First-principles data

diamond cubic Si [Fd-3m], Au on Si's site next to interstitial Na, charge -1, spin 1/2, about C1 symmetry, nucleus: Au with 4 Si at 2.33 to 2.50 Å and 1 Na at 2.57 Å, part of the defect, 2.5 Å from the atom with the most spin | DD-PBE0 on HSE06 geometries | Voronoi spin population of the atom 0.176 electrons
4H-SiC [P63mc], O on C's site next to Ti on Si's site, 4H polytype, charge -1, spin 1/2, on the hexagonal site of C and the quasi-cubic site of Si, about Cs symmetry, nucleus: Si with 4 C at 1.84 to 1.89 Å, 3.32 Å from the atom with the most spin, mean of 2 alike | r2SCAN on HSE06 geometries | Voronoi spin population of the atom 0.009 electrons
monoclinic HfO2, complex of a lanthanum-on-hafnium substitution and a tungsten-on-hafnium substitution (La_Hf–W_Hf), charge +2, spin 1/2, about C1 symmetry, nucleus: W with 7 O at 1.83 to 2.23 Å, part of the defect, 4.6 Å from the atom with the most spin | hybrid DFT (HSE06) | Voronoi spin population of the atom 0.000 electrons